DFT results

| Compound | Case | Method | Remark | Result |
|---|---|---|---|---|
| oxygen-doped 4H-SiC (P6_3mc) containing 3.0×10²¹ cm⁻³ of substitutional O_Si (6.25% of that sublattice) | neutral dopants periodically arranged on quasi-cubic sites (4 C neighbors, Cs symmetry), undoped lattice constants from r2SCAN, SOC omitted | TASK on r2SCAN geometries | not checked against measurements; the structure may be peculiar to so small a cell; another form is close in energy, and other methods may prefer it; the conduction band edge is ill-defined | shift with doping of the lowest-lying state of the split conduction band minimum (CBM) 0.029 eV; CB-edge spectral weight in the lowest split level 24 %; conduction band edge shift ΔEc on doping (second-lowest split level) 0.281 eV; unfolding weight of the second CBM sublevel in order of increasing energy 27 %; doping-induced shift of the third-lowest sublevel of the split conduction band edge 0.378 eV; spectral weight of the third-lowest level into which the conduction band edge splits 10 % |
| As-substituted InGaZnO₄ (R3m, 11.1% of the Zn sublattice, 1.4×10²¹ cm⁻³) | crystal with Ga and Zn in separate layers, ordered array of neutral dopants, lattice fixed at undoped r2SCAN, site symmetry 1, no SOC | HSE06 on r2SCAN geometries | not checked against measurements; another form is close in energy, and other methods may prefer it | shift with doping of the lowest-lying state of the split conduction band minimum (CBM) -2.036 eV; CB-edge spectral weight in the lowest split level 15 %; conduction band edge shift ΔEc on doping (second-lowest split level) 0.081 eV; unfolding weight of the second CBM sublevel in order of increasing energy 82 % |
| heavily carbon-doped BAs (F-43m, 1.1×10²¹ dopant atoms/cm³ on 3.12% of the boron sites) | neutral dopants on a regular lattice, r2SCAN cell of the dopant-free crystal, SOC off | HSE06 on r2SCAN geometries | not checked against measurements | shift with doping of the lowest-lying state of the split conduction band minimum (CBM) -0.184 eV; CB-edge spectral weight in the lowest split level 64 %; conduction band edge shift ΔEc on doping (second-lowest split level) -0.011 eV; unfolding weight of the second CBM sublevel in order of increasing energy 28 %; doping-induced shift of the third-lowest sublevel of the split conduction band edge 0.712 eV; spectral weight of the third-lowest level into which the conduction band edge splits 7 % |
| 2H-WSe2 (P63/mmc) with O on 2.08% of the Se sites (6.7×10²⁰ cm⁻³) | bulk layered crystal, periodic array of neutral dopants, at the undoped r2SCAN+rVV10 lattice, no spin-orbit coupling | TASK on r2SCAN+rVV10 geometries | not checked against measurements; the conduction band edge is ill-defined | shift with doping of the lowest-lying state of the split conduction band minimum (CBM) -0.011 eV; CB-edge spectral weight in the lowest split level 26 %; conduction band edge shift ΔEc on doping (second-lowest split level) 0.061 eV; unfolding weight of the second CBM sublevel in order of increasing energy 70 % |
| ZnTe:N (F-43m, N_N = 5.6×10²⁰ cm⁻³, 3.12% of Te sites) | non-SOC calculation, ordered array of charge-neutral dopants, undoped r2SCAN+rVV10 cell parameters | r²SCAN | not checked against measurements | shift with doping of the lowest-lying state of the split conduction band minimum (CBM) -0.458 eV; CB-edge spectral weight in the lowest split level 58 %; conduction band edge shift ΔEc on doping (second-lowest split level) 0.257 eV; unfolding weight of the second CBM sublevel in order of increasing energy 34 % |
| heavily oxygen-doped AlSb (F-43m, 1.1×10²¹ dopant atoms/cm³ on 6.25% of the antimony sites) | neutral-dopant supercell, cell held at the pristine r2SCAN+rVV10 lattice, point symmetry 3m at the site, spin-orbit coupling omitted | TASK on r2SCAN geometries | not checked against measurements | change in energy on doping of the lowest minority-spin level arising from the splitting of the conduction band edge -0.714 eV; minority-spin CB edge spectral weight in the lowest split component 7 %; doping-induced energy shift of the second-lowest CBM sublevel, minority spin 0.046 eV; minority-spin spectral weight of the second-lowest level of the split conduction band edge 68 %; doping shift of the third-lowest level of the split conduction-band edge in the minority-spin channel 0.387 eV; minority-spin spectral weight of the third-lowest split conduction-band-edge level 13 % |
| AlP (F-43m) with Te on 1.56% of the P sites (3.8×10²⁰ cm⁻³) | periodic array of neutral dopants, at the undoped r2SCAN lattice, no spin-orbit coupling | r²SCAN | not checked against measurements | shift with doping of the lowest-lying state of the split conduction band minimum (CBM) -0.116 eV; CB-edge spectral weight in the lowest split level 33 %; conduction band edge shift ΔEc on doping (second-lowest split level) 0.007 eV; unfolding weight of the second CBM sublevel in order of increasing energy 67 % |
| AlP (F-43m) with O on 6.25% of the P sites (1.5×10²¹ cm⁻³) | periodic array of neutral dopants, at the undoped r2SCAN lattice, site symmetry 3m, no spin-orbit coupling | HSE06 on r2SCAN geometries | not checked against measurements | lowest majority-spin CBM sublevel shift (doped minus undoped) -1.192 eV; spectral weight of the lowest CBM-derived majority-spin level 10 %; shift of the second-lowest majority-spin component of the split CBM relative to the undoped CBM 0.023 eV; majority-spin spectral weight of the second-lowest split conduction-band-edge level 65 %; majority-spin doping-induced shift of the third-lowest split conduction band edge level 0.493 eV; spectral weight of the third-lowest component of the split conduction band edge, spin majority 19 % |
| 2H-MoSe2 (P63/mmc) with O on 6.25% of the Se sites (2.0×10²¹ cm⁻³) | bulk layered crystal, periodic array of neutral dopants, at the undoped r2SCAN+rVV10 lattice, no spin-orbit coupling | r2SCAN on r2SCAN+rVV10 geometries | not checked against measurements | shift with doping of the lowest-lying state of the split conduction band minimum (CBM) 0.063 eV; CB-edge spectral weight in the lowest split level 55 %; conduction band edge shift ΔEc on doping (second-lowest split level) 0.129 eV; unfolding weight of the second CBM sublevel in order of increasing energy 12 %; doping-induced shift of the third-lowest sublevel of the split conduction band edge 0.260 eV; spectral weight of the third-lowest level into which the conduction band edge splits 18 % |
| ZnO (P63mc) with Re on 2.78% of the Zn sites (1.2×10²¹ cm⁻³) | periodic array of neutral dopants, at the undoped r2SCAN lattice, site symmetry 1, no spin-orbit coupling | TASK on r2SCAN geometries | not checked against measurements; another form is close in energy, and other methods may prefer it; the conduction band edge is ill-defined | change in energy on doping of the lowest minority-spin level arising from the splitting of the conduction band edge -0.821 eV; minority-spin CB edge spectral weight in the lowest split component 37 %; doping-induced energy shift of the second-lowest CBM sublevel, minority spin 0.460 eV; minority-spin spectral weight of the second-lowest level of the split conduction band edge 57 % |
| GaAs (F-43m) with Pb replacing 1.56% of the Ga atoms (3.4×10²⁰ cm⁻³) | periodically repeated neutral dopants, lattice constants fixed at the undoped r2SCAN values, no SOC | TASK on r2SCAN geometries | not checked against measurements; the conduction band edge is ill-defined | change in energy on doping of the lowest minority-spin level arising from the splitting of the conduction band edge -0.276 eV; minority-spin CB edge spectral weight in the lowest split component 23 %; doping-induced energy shift of the second-lowest CBM sublevel, minority spin 0.035 eV; minority-spin spectral weight of the second-lowest level of the split conduction band edge 75 % |
| heavily carbon-doped BAs (F-43m, 2.3×10²¹ dopant atoms/cm³ on 6.25% of the boron sites) | neutral dopants on a regular lattice, r2SCAN cell of the dopant-free crystal, SOC off | TASK on r2SCAN geometries | not checked against measurements | shift with doping of the lowest-lying state of the split conduction band minimum (CBM) -0.265 eV; CB-edge spectral weight in the lowest split level 83 %; conduction band edge shift ΔEc on doping (second-lowest split level) 0.642 eV; unfolding weight of the second CBM sublevel in order of increasing energy 15 % |
| heavily gallium-doped ZnTe (F-43m, 1.1×10²¹ dopant atoms/cm³ on 6.25% of the zinc sites) | non-SOC calculation, ordered array of charge-neutral dopants, undoped r2SCAN+rVV10 cell parameters | TASK on r2SCAN geometries | not checked against measurements; the conduction band edge is ill-defined | change in energy on doping of the lowest minority-spin level arising from the splitting of the conduction band edge -0.435 eV; minority-spin CB edge spectral weight in the lowest split component 49 %; doping-induced energy shift of the second-lowest CBM sublevel, minority spin 0.214 eV; minority-spin spectral weight of the second-lowest level of the split conduction band edge 47 % |
| Os-doped 2H-WSe₂ (P63/mmc) with 4.17% of W sites substituted (6.7×10²⁰ cm⁻³) | bulk layered material, dopants in the neutral charge state, periodically repeated, pristine-host r2SCAN+rVV10 cell, C2v (mm2) point symmetry at the dopant site, without SOC | r2SCAN on r2SCAN+rVV10 geometries | not checked against measurements | shift with doping of the lowest-lying state of the split conduction band minimum (CBM) -0.156 eV; CB-edge spectral weight in the lowest split level 24 %; conduction band edge shift ΔEc on doping (second-lowest split level) -0.099 eV; unfolding weight of the second CBM sublevel in order of increasing energy 19 %; doping-induced shift of the third-lowest sublevel of the split conduction band edge -0.008 eV; spectral weight of the third-lowest level into which the conduction band edge splits 29 % |
| beta-Ga₂O₃ (C2/m) containing 1.6×10²¹ rhenium atoms per cubic centimeter in place of 4.17% of its gallium atoms | ordered array of neutral impurities, 6 nearest-neighbor O, pure host's r2SCAN lattice, local symmetry Cs, spin-orbit coupling neglected | HSE06 on r2SCAN geometries | not checked against measurements | change in energy on doping of the lowest minority-spin level arising from the splitting of the conduction band edge -0.214 eV; minority-spin CB edge spectral weight in the lowest split component 13 %; doping-induced energy shift of the second-lowest CBM sublevel, minority spin 0.147 eV; minority-spin spectral weight of the second-lowest level of the split conduction band edge 85 % |
| ZnTe (F-43m) with Br on 3.12% of the Te sites (5.6×10²⁰ cm⁻³) | periodic array of neutral dopants, at the undoped r2SCAN+rVV10 lattice, no spin-orbit coupling | LAK on r2SCAN geometries | not checked against measurements | shift with doping of the lowest-lying state of the split conduction band minimum (CBM) -0.245 eV; CB-edge spectral weight in the lowest split level 64 %; conduction band edge shift ΔEc on doping (second-lowest split level) 0.112 eV; unfolding weight of the second CBM sublevel in order of increasing energy 33 % |
| Cl-doped γ-InSe (space group R3m), 6.25% Cl on the Se sublattice, 1.1×10²¹ cm⁻³ | bulk layered crystal, charge-neutral dopants in a periodic supercell, site adjacent to 3 In (upper half of its layer in z), lattice of the undoped host from r2SCAN+rVV10, spin-orbit omitted | HSE06 on r2SCAN+rVV10 geometries | not checked against measurements; the conduction band edge is ill-defined | lowest majority-spin CBM sublevel shift (doped minus undoped) -0.539 eV; spectral weight of the lowest CBM-derived majority-spin level 38 %; shift of the second-lowest majority-spin component of the split CBM relative to the undoped CBM 0.068 eV; majority-spin spectral weight of the second-lowest split conduction-band-edge level 58 % |